Ca3Mg7Pt4 intermetallic in C2/m, No. 12 by r2SCAN → compression modulus 64 GPa